First-principles data

FeCoNi in P3m1, +2.4% shear strain between [0001] and [1-100] | RPBE | density of states within about 0.2 eV of the Fermi level: 1.193 states/eV per atom | mean Fermi velocity: 2.493 10⁵ m/s | spin polarisation near the Fermi level: -72.73 % | largest spin moment on one atom: 2.565 μB
AlSn in R-3m | r²SCAN | density of states within about 0.2 eV of the Fermi level: 0.465 states/eV per atom | mean Fermi velocity: 14.57 10⁵ m/s